First-principles data

With PET-OMat-S (machine-learned potential), we obtain for TaWGe2Si2 (Amm2) a B<sub>0</sub> of 170 GPa. Calculations on tetragonal zirconia (No. 137) (-0.8% (001) biaxial strain) with rigid-ion Morse (force field) (remark: doubtful) yield an E(ε) − E(0) of 3.377 meV atom⁻¹ and an average in-plane stress (tensile positive) of -6.210 GPa.